Compound & Symmetry & Case & Functional & Result \\
\hline
rhombohedral AuMg$_4$PdPt$_2$ & R$\bar{3}$m, No. 166 & neutral gold vacancy ($\mathrm{V_{Au}}$), periodic cell with 32 atoms & r²SCAN & DOS near E$_F$ (about ±0.4 eV) 0.318 states/eV per atom \\
tetragonal BaP$_4$Pd$_2$ & I4/mmm, No. 139 & oxygen at the phosphorus position ($\mathrm{O_{P}}$), 1 out of 16 & r²SCAN & DOS near E$_F$ (about ±0.4 eV) 0.239 states/eV per atom \\
Ca2MgZn4Al3 & C222 & - & PBEsol & DOS near E$_F$ (about ±0.4 eV) 0.426 states/eV per atom \\
tetragonal Cr$_5$CuSe$_8$ & I$\bar{4}$m2, No. 119 & neutral selenium vacancy ($\mathrm{V_{Se}}$) (next to 3 Cr and 1 Cu), periodic cell with 28 atoms & optB88-vdW & DOS near E$_F$ (about ±0.4 eV) 0.312 states/eV per atom; spin polarization P close to the Fermi level 97.99 %; net spin magnetisation per cell 32 μ_B; largest local magnetic moment (spin contribution) 3.515 μ_B \\
tetragonal Al$_5$LaRh & P4/mmm, No. 123 & neutral lanthanum vacancy ($\mathrm{V_{La}}$), periodic cell with 28 atoms & HSE12s & DOS near E$_F$ (about ±0.4 eV) 0.301 states/eV per atom \\
hexagonal C$_5$MoW$_4$ & P$\bar{6}$m2, No. 187 & - & LDA & DOS near E$_F$ (about ±0.4 eV) 0.177 states/eV per atom \\
rhombohedral Au$_3$Sn$_3$Zn & R$\bar{3}$, No. 148 & - & r²SCAN+SOC & DOS near E$_F$ (about ±0.4 eV) 0.362 states/eV per atom \\
TaW7 & Pm-3 & Mn substituting for W (14-fold site), 7.14% Mn & PBEsol & DOS near E$_F$ (about ±0.4 eV) 0.571 states/eV per atom \\
AgCu4Zn8 & C2/m & neutral H interstitial, 26-atom cell & PBEsol & DOS near E$_F$ (about ±0.4 eV) 0.177 states/eV per atom \\
orthorhombic InSe & Pmmn, No. 59 & lead at the indium position ($\mathrm{Pb_{In}}$) (6-fold site), 1 out of 12 & PBEsol & DOS near E$_F$ (about ±0.4 eV) 0.166 states/eV per atom \\
IrNi2 & I4/mmm & Pt substituting for Ir, 5.88% Pt & PBEsol & DOS near E$_F$ (about ±0.4 eV) 1.704 states/eV per atom \\
Ba2ZrRhO6 & Fm-3m & Hf substituting for Zr, 1 in 4 & AM05 & DOS near E$_F$ (about ±0.4 eV) 0.463 states/eV per atom; spin polarization P close to the Fermi level -22.56 %; net spin magnetisation per cell 3.459 μ_B; largest local magnetic moment (spin contribution) 0.487 μ_B \\
LaTa2Ir2 & I4/mmm & Ni substituting for Ir, 5.56% Ni & r²SCAN & DOS near E$_F$ (about ±0.4 eV) 0.602 states/eV per atom \\
orthorhombic MnPt$_6$Ti$_5$ & Immm, No. 71 & - & r²SCAN+rVV10 & DOS near E$_F$ (about ±0.4 eV) 0.729 states/eV per atom; spin polarization P close to the Fermi level 1.16 %; largest local magnetic moment (spin contribution) 4.012 μ_B \\
tetragonal Al$_4$FeMn$_3$ & P4/mmm, No. 123 & zinc at the iron position ($\mathrm{Zn_{Fe}}$), 1 out of 4 & PBEsol & DOS near E$_F$ (about ±0.4 eV) 0.699 states/eV per atom; spin polarization P close to the Fermi level -30.32 %; net spin magnetisation per cell 26.69 μ_B; largest local magnetic moment (spin contribution) 2.290 μ_B \\
orthorhombic Al$_5$CuTi$_6$ & Cmmm, No. 65 & - & HSE06 & DOS near E$_F$ (about ±0.4 eV) 0.630 states/eV per atom \\
cubic InMgNiPd & F$\bar{4}$3m, No. 216 & - & SCAN & DOS near E$_F$ (about ±0.4 eV) 0.501 states/eV per atom \\
hexagonal Bi$_2$GaTi$_3$Zr$_3$ & P$\bar{6}$2m, No. 189 & - & rSCAN & DOS near E$_F$ (about ±0.4 eV) 0.469 states/eV per atom \\
GeBiTe3 & P21/m & Si substituting for Bi, 12.5% Si & rVV10 & DOS near E$_F$ (about ±0.4 eV) 0.599 states/eV per atom \\
trigonal AlCo$_2$Si$_2$ & P$\bar{3}$m1, No. 164 & gallium at the cobalt position ($\mathrm{Ga_{Co}}$), 1 out of 12 & HSE06 & DOS near E$_F$ (about ±0.4 eV) 0.145 states/eV per atom \\
rhombohedral CN$_4$NbTi$_4$ & R3m, No. 160 & neutral nitrogen vacancy ($\mathrm{V_{N}}$) (site 4 of 4), periodic cell with 40 atoms & HISS & DOS near E$_F$ (about ±0.4 eV) 0.305 states/eV per atom \\
orthorhombic Ba$_3$Cl$_2$Dy$_2$O$_5$ & Fmmm, No. 69 & - & PBEsol & DOS near E$_F$ (about ±0.4 eV) 0.791 states/eV per atom; spin polarization P close to the Fermi level -100 %; largest local magnetic moment (spin contribution) 4.790 μ_B \\
CrGaAl2 & I4/mmm & W substituting for Cr, 1 in 8 & r²SCAN & DOS near E$_F$ (about ±0.4 eV) 0.279 states/eV per atom; spin polarization P close to the Fermi level -11.38 %; net spin magnetisation per cell 1.021 μ_B; largest local magnetic moment (spin contribution) 2.884 μ_B \\
orthorhombic CGeSi$_2$ & Pmc2$_1$, No. 26 & aluminum at the silicon position ($\mathrm{Al_{Si}}$) (site 1 of 4), 1 out of 16 & optPBE-vdW & DOS near E$_F$ (about ±0.4 eV) 0.112 states/eV per atom \\